crystal & symmetry & case & functional & remark & result \\
\hline
ordered Ba₁.₅Ca₀.₅SrFeO₆ & P4̄ & - & HSE06 hybrid DFT & - & maximum atom-resolved spin moment 2.701 Bohr magnetons \\
Ni₇GaP₂ & I4/mmm & (100)-oriented surface, d_slab = 5.4 Å & optPBE-vdW & doubtful: it includes the strain energy of another functional's geometry & surface energy per unit area 1.71 J m-2 \\
HgGeF6 & R-3 & - & r2SCAN-L & - & calculated widest band gap in the vicinity of the Fermi level 3.034 eV; calculated energy gap between occupied and unoccupied states 3.034 eV \\
Mg₂NbAs₃ & Cmc2₁ & - & PET-MAD-S 1.6+D3(BJ) (machine-learned potential) & - & Debye temperature from elastic constants 233.8 K \\
Ta₂W₂MoS₁₀ & Cm & - & r2SCAN+D3(BJ) & - & D(E) averaged from about 0.4 eV below to about 0.4 eV above EF 0.214 states/eV per atom \\
Ca4Pd2N & I4/mmm & neutral O interstitial, 35-atom cell, from the pure elements & r2SCAN meta-GGA & - & E_f -4.06 eV \\
Zr2In & P63/mmc & (10-10) surface, 8.7 Å film & DFT (PBEsol) & - & surface energy per unit area 1.86 J m-2 \\
Au₂AgCuIn₂ & P4̄m2 & neutral Hᵢ, calculated in a cell of 24 atoms & BEEF-vdW & - & D(E) averaged from about 0.4 eV below to about 0.4 eV above EF 0.356 states/eV per atom \\